{"formula": "PdNiGe", "sg": "P4/nmm", "xc": "MACE-MPA-0 (machine-learned potential)", "E_f [eV/atom]": -0.5}
{"formula": "trigonal GaIn2SeS3", "sg": "P3m1", "xc": "r2SCAN+D3(BJ)", "E_f [eV/atom]": -0.7}